First-principles data

We ran ωB97X-D3(BJ) on the gas-phase protolysis In(CH3)3 + H2O2 → In(CH3)2(OOH) + CH4 and found that its In–C bond distance (reacting bond, first reactant) is 2.15 Å, its first-reactant Mayer bond order for the In–C bond that undergoes reaction is 1.03, its q_Hirshfeld(In) in the first reactant is 0.60 e, its reacting H-O bond distance in reactant 2 is 0.97 Å and its Mayer bond order of the reacting H-O bond in the second reactant is 0.98.